DFT results

Calculations on hexagonal magnesium cyanamide(10-11) (space group P63/mmc) (outermost layer a half-occupied layer of Mg, subsurface N) with r²SCAN yield an outer atoms move out from slab middle (Mg) of -0.44 Å.

With r²SCAN, we obtain for cubic Zn2Ti3O8(100) (outermost layer Zn, subsurface TiO4) an outer atoms move out from slab middle (Zn) of -0.69 Å.

Calculations on the (100) surface of CaB4 (space group P4/mbm) (ending in Ca over B) with r²SCAN yield an outer atoms move out from slab middle (Ca) of 0.09 Å.

With r²SCAN, we obtain for cubic Ca6NbO8(110) (space group Fm-3m) (outermost layer a half-occupied layer of Ca, subsurface 2 O) an outer atoms move out from slab middle (Ca) of -0.17 Å.

With r²SCAN, we obtain for cubic Ni2NbSn(111) (space group Fm-3m) (outermost layer a half-occupied layer of Sn, subsurface Ni) an outer atoms move out from slab middle (Sn) of -0.21 Å.

With r²SCAN+rVV10, we obtain for orthorhombic RbPSe6(110) (space group Pca21) (outermost layer RbSe, subsurface 2 Se) an outer atoms move out from slab middle (Rb) of -0.23 Å and an outer atoms move out from slab middle (Se) of 0.24 Å.

With r²SCAN, we obtain for cubic barium bismuthate(100) (space group Pm-3m) (outermost layer a half-occupied layer of BiO2, subsurface BaO) an outer atoms move out from slab middle (Bi) of -0.12 Å and an outer atoms move out from slab middle (O) of -0.56 Å.

Calculations on tetragonal WBe12(110) (space group I4/mmm) (outermost layer a half-occupied layer of Be, subsurface 2 Be and 2 Be) with r²SCAN yield an outer atoms move out from slab middle (Be) of -0.08 Å.

Calculations on orthorhombic DyZn2(011) (space group Imma) (outermost layer DyZn, subsurface Zn) with r²SCAN yield an outer atoms move out from slab middle (Dy) of -0.04 Å and an outer atoms move out from slab middle (Zn) of -0.23 Å.

Calculations on orthorhombic SrCaMn2O6(110) (space group Pmc21) (outermost layer O, subsurface a half-occupied layer of Mn and O) with r²SCAN+U yield an outer atoms move out from slab middle (O) of 0.56 Å.

Calculations on orthorhombic nickel disilicide(001) (space group Cmce) (outermost layer a half-occupied layer of Si, subsurface Si) with r²SCAN yield an outer atoms move out from slab middle (Si) of -0.22 Å.

With r²SCAN, we obtain for the (001) surface of Zr3AsN (space group Cmcm) (ending in half a plane of ZrAs over Zr) an outer atoms move out from slab middle (Zr) of -0.15 Å and an outer atoms move out from slab middle (As) of -0.12 Å.